Simulation summary

Within HSE06, a C-for-O substitution paired with a Ca-for-Al substitution ($\mathrm{C_{O}}$–$\mathrm{Ca_{Al}}$) in alpha-alumina in R-3c, No. 167 (charge -1, spin 1, about C1 symmetry, nucleus: Al with 5 O at 1.85 to 1.98 Å and 1 C at 2.08 Å, 2.08 Å from the atom with the most spin) (remark: the isotropic part lacks core polarization) is found to have an isotropic ²⁷Al HFCC of 36.7 MHz and a ²⁷Al dipolar hyperfine coupling b (A$_{∥}$ = a$_{iso}$ + 2b) of 6.09 MHz.